Calculated properties

A sheet of InSbTe2Se was studied in DFT (r2SCAN) (remark: doubtful: it includes the strain energy of another functional's geometry), where its E_mix (reference: InSbSe3 and InSbTe3 sheets of the same type) equals 3.536 meV/atom.